Compound	Symmetry	Case	Functional	Remark	Result	measured
lutetium oxysulphide	P-3m1	(01-11) face	r²SCAN	-	γ_surf 0.87 J/m²	-
actinium mononitride	Fm-3m	-	r2SCAN+rVV10	-	net magnetic moment μ 0.00 Bohr magnetons per atom	-
low-temperature monoclinic bismuth orthophosphate	-	-	r2SCAN+rVV10	-	ρ_calc 6.89 g/cm3; E_compound − E_competing phases -104 meV atom⁻¹; cohesive energy (E_coh) 5.07 eV/atom	BiPO4 (P21/m): density 6.323 g/cm³
60 nm of P-doped Ge (1×10²⁰ cm⁻³) on Ga-doped Ge (1×10¹⁶ cm⁻³) annealed at 750 °C for 15 s	-	-	r2SCAN solubilities by mass action, with pair-diffusion equations	-	active surface doping concentration 5.73 10¹⁹ cm⁻³	-
Mg2OsH6	Fm-3m	-	r²SCAN	-	net magnetic moment μ 0.00 Bohr magnetons per atom	-
FNbO₅U	P-1	-	r2SCAN+rVV10	-	net magnetic moment μ 0.00 Bohr magnetons per atom	-
Ga-doped Si (3×10¹³ cm⁻³) under +0.52% strain	-	-	effective-mass theory with HSE06 parameters and dopant level	the next with an even envelope	next-level splitting 33.4 meV	-
B2 CaPd	-	-	r2SCAN+rVV10	-	volume 21.1 Å³/atom	-